First-principles data

## In₂Ga₃Al₂Sb₇ (Imm2)
hybrid DFT (HSE06) results
calculated widest gap in the density of states around EF: 0.801 eV
calculated energy separation between the highest filled and lowest empty states: 0.801 eV